Computed values

formula & symmetry & case & theory & remark & ΔE$_f$ [eV] \\
\hline
ZnSnN$_2$ & R3m, rhombohedral & neutral antisite Sn on the Zn sublattice, 28-atom supercell, referenced to the pure elements & RPBE & doubtful: it includes the strain energy of another functional's geometry & 2.06 \\
Ga$_4$Al$_2$N$_3$P$_3$ & P3m1, trigonal & neutral antisite P on the N sublattice (site 1 of 3), 36-atom supercell, referenced to the pure elements & PET-OMat-S+D3(BJ) (machine-learned potential) & - & 0.47 \\
Mg$_3$CdZn$_2$O$_6$ & P3m1, trigonal & neutral missing O atom (site 6 of 6), 36-atom supercell, referenced to the pure elements & PBE & - & 4.34 \\
η-Hf3N2 & R-3m & neutral N vacancy, 35-atom cell, N-rich & PBEsol & - & 3.81 \\
GaB$_2$As$_3$ & P3m1, trigonal & neutral Li interstitial defect, 24-atom supercell, referenced to the pure elements & r2SCAN & doubtful: it includes the strain energy of another functional's geometry & 1.15 \\
PtNiSi$_2$ & Pm, monoclinic & neutral missing Pt atom (site 3 of 3), 24-atom supercell, referenced to the pure elements & MACE-MPA-0 (machine-learned potential) & - & 1.91 \\
MgZn3O4 & Pm & neutral O vacancy (site 4 of 4), 32-atom cell, from the pure elements & MACE-MPA-0 (machine-learned potential) & - & 4.64 \\
LaYAl$_2$O$_6$ & R32, rhombohedral & neutral antisite Y on the La sublattice, 40-atom supercell, referenced to the pure elements & PW91 & doubtful: it includes the strain energy of another functional's geometry & -0.01 \\